With DFT-r2SCAN, we obtain for CaTaRu2 [P4/mmm] a reflectance (450 nm) of 52 %, a reflectance (550 nm) of 49 %, a reflectance (633 nm) of 46 % and a reflectance (650 nm) of 49 %.
Calculations on Sr2PdMoO6 [C2/m] with DFT-r2SCAN yield a quadrupole coupling size (Mo) of 7.17 MHz and a highest NQR line (Mo) of 2.14 MHz.
With DFT-r2SCAN, we obtain for the 99Ru Mössbauer spectrum of La6Ru3Au [P21/m] a mean isomer shift against Ru metal of 0.31 mm/s.
Calculations on trigonal Rb2PdC2 [P-3m1, No. 164] with DFT-r2SCAN yield a mean Bader charge (Rb) of 0.78 e, a mean Bader charge (Pd) of -0.28 e and a mean Bader charge (C) of -0.64 e.
With DFT-r2SCAN, we obtain for orthorhombic Mg2Ni7P4 [Pmn21, No. 31] a states at the Fermi level of 0.50 per eV per atom.
Calculations on tetragonal Sc2InAl [I4/mmm, No. 139] with DFT-r2SCAN yield a largest spin moment within a sphere of 0.33 μB.
With DFT-r2SCAN, we obtain for tetragonal MnCoAl2 [P4/mmm, No. 123] a mean Bader basin volume (Mn) of 16.8 Å³, a mean Bader basin volume (Co) of 18.5 Å³ and a mean Bader basin volume (Al) of 7.4 Å³.
With r²SCAN+U, we obtain for triclinic CaZnMn(AsO4)2(OH)·H2O [P1, No. 1] a quadrupole coupling size (Zn) of 10.6 MHz, a highest NQR line (Zn) of 2.97 MHz, a field gradient Vzz (Mn) of -3.73 ×10²¹ V/m², a field gradient's asymmetry (Mn) of 0.14, a quadrupole coupling size (Mn) of 29.8 MHz and a highest NQR line (Mn) of 8.89 MHz.
Calculations on SrPdGeSi2 [I4mm] with DFT-r2SCAN yield a mean Bader basin volume (Sr) of 17.9 Å³, a mean Bader basin volume (Pd) of 22.1 Å³, a mean Bader basin volume (Ge) of 21.4 Å³ and a mean Bader basin volume (Si) of 17.7 Å³.
With DFT-r2SCAN, we obtain for orthorhombic Ba3Zn2Ga9 [Immm, No. 71] a permittivity at 633 nm (ε1) of -6.9 and a permittivity at 633 nm (ε2) of 25.
With r²SCAN+rVV10, we obtain for monoclinic Y6CN2 [C2/m, No. 12] an electrons outside the atoms per formula unit of 0.13.
With r²SCAN+rVV10, we obtain for tetragonal LiGaSnSe4 [I-4, No. 82] a distance to the next valence band of 0.00 eV.
Calculations on triclinic C4H5IN4O2 [P-1, No. 2] with r²SCAN with spin–orbit coupling yield a valence spin splitting of 0.00 meV, a valence spin splitting coefficient α of 0.00 eV Å, a conduction spin splitting of 0.00 meV and a conduction spin splitting coefficient α of 0.00 eV Å.
Calculations on monoclinic HgIr(PO4)2 [C2/m, No. 12] with DFT-r2SCAN yield an electrons per atom (filled shells, Hg 5d) of 9.8, a band centre from the Fermi level (filled shells, Hg 5d) of -6.16 eV, an electrons per atom (filled shells, Ir 5d) of 6.7, a band centre from the Fermi level (filled shells, Ir 5d) of -3.34 eV, an electrons per atom (filled shells, P 3p) of 1.0 and a band centre from the Fermi level (filled shells, P 3p) of -6.80 eV.
Calculations on triclinic Pd13Ge2 [P-1, No. 2] with DFT-r2SCAN (remark: metallic, and in good metals electrons carry most of the heat) yield a bulk over shear modulus of 5.09, a longitudinal sound speed of 4.31 km/s, a transverse sound speed of 1.70 km/s, a mean sound speed of 1.93 km/s, a Debye temperature of 233 K and a minimum lattice thermal conductivity of 0.71 W/(m K).
With DFT-r2SCAN, we obtain for orthorhombic BaPdCuAl5 [Imm2, No. 44] a permittivity at 633 nm (ε1) of 0.92 and a permittivity at 633 nm (ε2) of 26.